Relaxed structures from a DFT study of WF6 adsorbed on diamond(111), with one H on each top C atom

They can include metastable forms and reference structures, such as a clean host or a free molecule. Learned potentials proposed many of the starting structures, and made any amorphous part.

A slab (C96F6H32W), relaxed in r2SCAN+rVV10 with the first 48 atoms held:
135
Lattice="10.0616 0 0 -5.0308 8.7136 0 0 0 28" pbc="T T F"
H 1.258 0.726 5
H 3.773 0.726 5
H 6.288 0.726 5
H 8.804 0.726 5
H 0 2.905 5
H 2.515 2.905 5
H 5.031 2.905 5
H 7.546 2.905 5
H -1.258 5.083 5
H 1.258 5.083 5
H 3.773 5.083 5
H 6.288 5.083 5
H -2.515 7.261 5
H 0 7.261 5
H 2.515 7.261 5
H 5.031 7.261 5
C 1.258 0.726 6.101
C 3.773 0.726 6.101
C 6.288 0.726 6.101
C 8.804 0.726 6.101
C 0 2.905 6.101
C 2.515 2.905 6.101
C 5.031 2.905 6.101
C 7.546 2.905 6.101
C -1.258 5.083 6.101
C 1.258 5.083 6.101
C 3.773 5.083 6.101
C 6.288 5.083 6.101
C -2.515 7.261 6.101
C 0 7.261 6.101
C 2.515 7.261 6.101
C 5.031 7.261 6.101
C 0 0 6.615
C 2.515 0 6.615
C 5.031 0 6.615
C 7.546 0 6.615
C -1.258 2.178 6.615
C 1.258 2.178 6.615
C 3.773 2.178 6.615
C 6.288 2.178 6.615
C -2.515 4.357 6.615
C 0 4.357 6.615
C 2.515 4.357 6.615
C 5.031 4.357 6.615
C -3.773 6.535 6.615
C -1.258 6.535 6.615
C 1.258 6.535 6.615
C 3.773 6.535 6.615
C 0.001 -0.001 8.155
C 2.516 -0.001 8.155
C 5.031 -0.001 8.155
C 7.547 -0.001 8.155
C -1.257 2.178 8.155
C 1.258 2.178 8.155
C 3.774 2.178 8.155
C 6.289 2.178 8.155
C -2.515 4.356 8.154
C 0.001 4.356 8.155
C 2.516 4.356 8.155
C 5.032 4.356 8.154
C -3.772 6.535 8.155
C -1.257 6.535 8.155
C 1.258 6.535 8.155
C 3.774 6.535 8.155
C -0.001 1.453 8.669
C 2.514 1.453 8.669
C 5.03 1.453 8.669
C 7.545 1.453 8.669
C -1.259 3.631 8.669
C 1.257 3.631 8.669
C 3.772 3.631 8.669
C 6.287 3.631 8.668
C -2.516 5.81 8.669
C -0.001 5.81 8.669
C 2.514 5.81 8.669
C 5.03 5.81 8.669
C -3.774 7.988 8.669
C -1.259 7.988 8.669
C 1.257 7.988 8.669
C 3.772 7.988 8.669
C 0 1.452 10.215
C 2.515 1.452 10.215
C 5.03 1.453 10.215
C 7.546 1.453 10.215
C -1.258 3.631 10.214
C 1.257 3.631 10.215
C 3.773 3.631 10.214
C 6.288 3.631 10.214
C -2.516 5.809 10.214
C -0.001 5.809 10.215
C 2.515 5.809 10.215
C 5.03 5.809 10.214
C -3.774 7.987 10.215
C -1.258 7.987 10.215
C 1.257 7.988 10.216
C 3.773 7.987 10.215
C 1.256 0.727 10.703
C 3.772 0.727 10.704
C 6.287 0.727 10.704
C 8.802 0.727 10.703
C -0.002 2.905 10.703
C 2.514 2.905 10.703
C 5.029 2.906 10.704
C 7.545 2.906 10.704
C -1.259 5.083 10.704
C 1.256 5.084 10.703
C 3.772 5.083 10.704
C 6.287 5.084 10.701
C -2.517 7.262 10.704
C -0.002 7.262 10.704
C 2.514 7.262 10.704
C 5.03 7.262 10.704
H 1.256 0.726 11.806
H 3.772 0.727 11.807
H 6.287 0.729 11.807
H 8.802 0.727 11.806
H -0.003 2.906 11.806
H 2.515 2.906 11.806
H 5.031 2.907 11.806
H 7.543 2.907 11.805
H -1.261 5.084 11.805
H 1.256 5.084 11.806
H 3.774 5.084 11.806
H 6.287 5.084 11.801
H -2.517 7.26 11.806
H -0.003 7.261 11.807
H 2.516 7.261 11.807
H 5.03 7.26 11.806
F 6.314 3.533 14.007
F -2.445 5.806 14.008
F 4.997 5.797 14.008
W 6.309 5.045 15.088
F -2.432 4.288 16.127
F 4.994 4.28 16.129
F -3.76 6.565 16.13

A slab (C96F6H32W), relaxed in r2SCAN+rVV10 with the first 48 atoms held:
135
Lattice="10.0616 0 0 -5.0308 8.7136 0 0 0 28" pbc="T T F"
H 1.258 0.726 5
H 3.773 0.726 5
H 6.288 0.726 5
H 8.804 0.726 5
H 0 2.905 5
H 2.515 2.905 5
H 5.031 2.905 5
H 7.546 2.905 5
H -1.258 5.083 5
H 1.258 5.083 5
H 3.773 5.083 5
H 6.288 5.083 5
H -2.515 7.261 5
H 0 7.261 5
H 2.515 7.261 5
H 5.031 7.261 5
C 1.258 0.726 6.101
C 3.773 0.726 6.101
C 6.288 0.726 6.101
C 8.804 0.726 6.101
C 0 2.905 6.101
C 2.515 2.905 6.101
C 5.031 2.905 6.101
C 7.546 2.905 6.101
C -1.258 5.083 6.101
C 1.258 5.083 6.101
C 3.773 5.083 6.101
C 6.288 5.083 6.101
C -2.515 7.261 6.101
C 0 7.261 6.101
C 2.515 7.261 6.101
C 5.031 7.261 6.101
C 0 0 6.615
C 2.515 0 6.615
C 5.031 0 6.615
C 7.546 0 6.615
C -1.258 2.178 6.615
C 1.258 2.178 6.615
C 3.773 2.178 6.615
C 6.288 2.178 6.615
C -2.515 4.357 6.615
C 0 4.357 6.615
C 2.515 4.357 6.615
C 5.031 4.357 6.615
C -3.773 6.535 6.615
C -1.258 6.535 6.615
C 1.258 6.535 6.615
C 3.773 6.535 6.615
C 0.001 -0.001 8.155
C 2.516 -0.001 8.155
C 5.031 -0.001 8.155
C 7.547 -0.001 8.155
C -1.257 2.178 8.155
C 1.258 2.178 8.155
C 3.774 2.178 8.155
C 6.289 2.178 8.155
C -2.515 4.356 8.155
C 0.001 4.356 8.155
C 2.516 4.356 8.155
C 5.032 4.356 8.155
C -3.772 6.535 8.155
C -1.257 6.535 8.155
C 1.258 6.535 8.155
C 3.774 6.535 8.155
C -0.001 1.453 8.669
C 2.514 1.453 8.669
C 5.03 1.453 8.669
C 7.545 1.453 8.669
C -1.259 3.631 8.669
C 1.257 3.631 8.669
C 3.772 3.631 8.669
C 6.287 3.631 8.669
C -2.516 5.809 8.669
C -0.001 5.809 8.669
C 2.514 5.809 8.669
C 5.03 5.81 8.669
C -3.774 7.988 8.669
C -1.259 7.988 8.669
C 1.257 7.988 8.669
C 3.772 7.988 8.669
C 0 1.452 10.216
C 2.515 1.452 10.214
C 5.03 1.452 10.215
C 7.545 1.452 10.214
C -1.258 3.631 10.216
C 1.257 3.631 10.216
C 3.773 3.631 10.215
C 6.288 3.631 10.215
C -2.516 5.809 10.215
C 0 5.809 10.214
C 2.515 5.809 10.215
C 5.03 5.809 10.215
C -3.773 7.987 10.215
C -1.258 7.987 10.214
C 1.257 7.987 10.214
C 3.772 7.987 10.215
C 1.257 0.727 10.703
C 3.772 0.727 10.703
C 6.287 0.727 10.703
C 8.802 0.727 10.703
C -0.001 2.905 10.704
C 2.514 2.905 10.703
C 5.029 2.905 10.704
C 7.544 2.905 10.703
C -1.259 5.084 10.703
C 1.256 5.084 10.703
C 3.772 5.083 10.703
C 6.287 5.083 10.703
C -2.517 7.262 10.704
C -0.001 7.262 10.703
C 2.514 7.262 10.704
C 5.029 7.262 10.703
H 1.259 0.725 11.807
H 3.77 0.727 11.805
H 6.289 0.727 11.805
H 8.8 0.725 11.807
H -0.001 2.905 11.807
H 2.516 2.904 11.807
H 5.029 2.903 11.806
H 7.543 2.904 11.807
H -1.259 5.086 11.807
H 1.256 5.086 11.807
H 3.771 5.083 11.806
H 6.288 5.083 11.806
H -2.515 7.263 11.805
H -0.001 7.26 11.804
H 2.513 7.263 11.805
H 5.029 7.262 11.806
F 5.018 1.487 13.998
F -1.31 7.927 13.989
F 1.307 7.941 13.99
W -0.006 8.686 15.073
F 3.704 0.721 16.118
F 6.338 0.736 16.118
F 0.002 7.16 16.107

A slab (C96F6H32W), relaxed in r2SCAN+rVV10 with the first 48 atoms held:
135
Lattice="10.0616 0 0 -5.0308 8.7136 0 0 0 28" pbc="T T F"
H 1.258 0.726 5
H 3.773 0.726 5
H 6.288 0.726 5
H 8.804 0.726 5
H 0 2.905 5
H 2.515 2.905 5
H 5.031 2.905 5
H 7.546 2.905 5
H -1.258 5.083 5
H 1.258 5.083 5
H 3.773 5.083 5
H 6.288 5.083 5
H -2.515 7.261 5
H 0 7.261 5
H 2.515 7.261 5
H 5.031 7.261 5
C 1.258 0.726 6.101
C 3.773 0.726 6.101
C 6.288 0.726 6.101
C 8.804 0.726 6.101
C 0 2.905 6.101
C 2.515 2.905 6.101
C 5.031 2.905 6.101
C 7.546 2.905 6.101
C -1.258 5.083 6.101
C 1.258 5.083 6.101
C 3.773 5.083 6.101
C 6.288 5.083 6.101
C -2.515 7.261 6.101
C 0 7.261 6.101
C 2.515 7.261 6.101
C 5.031 7.261 6.101
C 0 0 6.615
C 2.515 0 6.615
C 5.031 0 6.615
C 7.546 0 6.615
C -1.258 2.178 6.615
C 1.258 2.178 6.615
C 3.773 2.178 6.615
C 6.288 2.178 6.615
C -2.515 4.357 6.615
C 0 4.357 6.615
C 2.515 4.357 6.615
C 5.031 4.357 6.615
C -3.773 6.535 6.615
C -1.258 6.535 6.615
C 1.258 6.535 6.615
C 3.773 6.535 6.615
C 0.001 -0.001 8.155
C 2.516 -0.001 8.155
C 5.032 -0.001 8.155
C 7.547 -0.001 8.155
C -1.257 2.178 8.154
C 1.258 2.178 8.155
C 3.774 2.178 8.155
C 6.289 2.178 8.154
C -2.514 4.356 8.154
C 0.001 4.356 8.154
C 2.516 4.356 8.155
C 5.032 4.356 8.154
C -3.772 6.535 8.154
C -1.257 6.535 8.154
C 1.259 6.535 8.155
C 3.774 6.535 8.155
C -0.002 1.453 8.669
C 2.514 1.453 8.669
C 5.029 1.453 8.669
C 7.545 1.453 8.669
C -1.259 3.631 8.669
C 1.256 3.631 8.669
C 3.772 3.631 8.669
C 6.287 3.631 8.669
C -2.517 5.81 8.669
C -0.001 5.81 8.669
C 2.514 5.81 8.669
C 5.029 5.81 8.669
C -3.775 7.988 8.669
C -1.259 7.988 8.669
C 1.256 7.988 8.669
C 3.772 7.988 8.669
C -0.001 1.453 10.215
C 2.515 1.452 10.215
C 5.03 1.453 10.215
C 7.546 1.453 10.214
C -1.258 3.631 10.214
C 1.257 3.631 10.215
C 3.773 3.631 10.215
C 6.288 3.631 10.214
C -2.516 5.809 10.214
C -0.001 5.809 10.214
C 2.515 5.809 10.216
C 5.031 5.809 10.214
C -3.773 7.987 10.215
C -1.259 7.987 10.215
C 1.257 7.988 10.216
C 3.773 7.988 10.216
C 1.256 0.727 10.704
C 3.772 0.727 10.704
C 6.287 0.728 10.704
C 8.802 0.728 10.704
C -0.002 2.905 10.704
C 2.514 2.906 10.704
C 5.029 2.905 10.704
C 7.544 2.906 10.704
C -1.26 5.084 10.704
C 1.255 5.084 10.704
C 3.772 5.084 10.704
C 6.287 5.084 10.704
C -2.517 7.262 10.704
C -0.002 7.262 10.704
C 2.514 7.262 10.704
C 5.029 7.262 10.704
H 1.256 0.727 11.806
H 3.772 0.727 11.806
H 6.287 0.73 11.807
H 8.802 0.73 11.807
H -0.004 2.907 11.805
H 2.514 2.906 11.806
H 5.031 2.907 11.805
H 7.544 2.904 11.804
H -1.258 5.084 11.804
H 1.253 5.082 11.807
H 3.774 5.082 11.807
H 6.286 5.084 11.804
H -2.517 7.26 11.805
H -0.004 7.261 11.807
H 2.514 7.262 11.807
H 5.032 7.261 11.807
F -1.215 3.611 13.959
F 6.232 3.624 13.958
F -2.511 5.865 13.959
W 7.543 4.361 15.058
F 7.534 2.852 16.121
F -1.189 5.1 16.101
F 6.219 5.113 16.1

A slab (C96F6H32W), relaxed in r2SCAN+rVV10 with the first 48 atoms held:
135
Lattice="10.0616 0 0 -5.0308 8.7136 0 0 0 28" pbc="T T F"
H 1.258 0.726 5
H 3.773 0.726 5
H 6.288 0.726 5
H 8.804 0.726 5
H 0 2.905 5
H 2.515 2.905 5
H 5.031 2.905 5
H 7.546 2.905 5
H -1.258 5.083 5
H 1.258 5.083 5
H 3.773 5.083 5
H 6.288 5.083 5
H -2.515 7.261 5
H 0 7.261 5
H 2.515 7.261 5
H 5.031 7.261 5
C 1.258 0.726 6.101
C 3.773 0.726 6.101
C 6.288 0.726 6.101
C 8.804 0.726 6.101
C 0 2.905 6.101
C 2.515 2.905 6.101
C 5.031 2.905 6.101
C 7.546 2.905 6.101
C -1.258 5.083 6.101
C 1.258 5.083 6.101
C 3.773 5.083 6.101
C 6.288 5.083 6.101
C -2.515 7.261 6.101
C 0 7.261 6.101
C 2.515 7.261 6.101
C 5.031 7.261 6.101
C 0 0 6.615
C 2.515 0 6.615
C 5.031 0 6.615
C 7.546 0 6.615
C -1.258 2.178 6.615
C 1.258 2.178 6.615
C 3.773 2.178 6.615
C 6.288 2.178 6.615
C -2.515 4.357 6.615
C 0 4.357 6.615
C 2.515 4.357 6.615
C 5.031 4.357 6.615
C -3.773 6.535 6.615
C -1.258 6.535 6.615
C 1.258 6.535 6.615
C 3.773 6.535 6.615
C 0.001 -0.001 8.155
C 2.516 -0.001 8.154
C 5.032 -0.001 8.154
C 7.547 -0.001 8.154
C -1.257 2.178 8.154
C 1.259 2.178 8.154
C 3.774 2.178 8.154
C 6.289 2.178 8.154
C -2.514 4.356 8.154
C 0.001 4.356 8.154
C 2.516 4.356 8.154
C 5.032 4.356 8.154
C -3.772 6.535 8.155
C -1.257 6.535 8.155
C 1.259 6.535 8.155
C 3.774 6.535 8.155
C -0.001 1.453 8.669
C 2.514 1.453 8.669
C 5.029 1.453 8.669
C 7.545 1.453 8.669
C -1.259 3.631 8.669
C 1.256 3.631 8.669
C 3.772 3.631 8.669
C 6.287 3.631 8.669
C -2.517 5.81 8.669
C -0.001 5.81 8.669
C 2.514 5.81 8.669
C 5.029 5.81 8.669
C -3.775 7.988 8.669
C -1.259 7.988 8.669
C 1.256 7.988 8.669
C 3.772 7.988 8.669
C -0.001 1.452 10.215
C 2.515 1.453 10.214
C 5.03 1.452 10.214
C 7.545 1.453 10.214
C -1.259 3.631 10.214
C 1.257 3.631 10.215
C 3.773 3.63 10.214
C 6.288 3.63 10.214
C -2.516 5.809 10.215
C -0.001 5.81 10.215
C 2.515 5.809 10.215
C 5.03 5.809 10.216
C -3.773 7.988 10.216
C -1.258 7.988 10.214
C 1.257 7.988 10.214
C 3.772 7.988 10.215
C 1.256 0.728 10.704
C 3.771 0.727 10.704
C 6.287 0.727 10.704
C 8.802 0.728 10.704
C -0.002 2.906 10.704
C 2.514 2.905 10.704
C 5.029 2.906 10.704
C 7.544 2.905 10.704
C -1.259 5.084 10.704
C 1.256 5.084 10.704
C 3.771 5.083 10.704
C 6.287 5.083 10.704
C -2.517 7.263 10.704
C -0.002 7.262 10.704
C 2.513 7.263 10.704
C 5.029 7.262 10.704
H 1.259 0.729 11.807
H 3.77 0.726 11.804
H 6.288 0.726 11.804
H 8.799 0.729 11.807
H -0.002 2.906 11.806
H 2.516 2.904 11.805
H 5.029 2.907 11.804
H 7.542 2.904 11.805
H -1.259 5.084 11.806
H 1.256 5.084 11.806
H 3.771 5.08 11.807
H 6.287 5.081 11.807
H -2.514 7.264 11.807
H -0.002 7.265 11.805
H 2.511 7.264 11.807
H 5.029 7.262 11.807
F 3.748 2.239 13.975
F 6.347 2.172 13.958
F -0.031 8.658 13.962
W 5.034 1.447 15.064
F 6.332 0.636 16.094
F 3.718 0.721 16.135
F 5.062 2.967 16.108
